Calculated properties

S substituting for Si at the coincidence interface of B20 CoSi(001) with Ru(0001), most stable site, one solute atom per 0.96 nm², matched at 5:15 surface cells, rotated by 11.6°, Ru strained by 2.5% and -1.4%
functional: r²SCAN
remark: an idealized interface, with no sites tried inside the Ru; the host has moments that may be an artifact; the interface was relaxed in a higher electronic state
r_min(S–Co) measured from the solute: 2.19 Å
r_min(S–Ru) measured from the solute: 2.26 Å
r_min(S–Si) measured from the solute: 2.70 Å
Q_Bader(S solute): -0.67 e
Voronoi volume of the S solute: 11.1 Å^3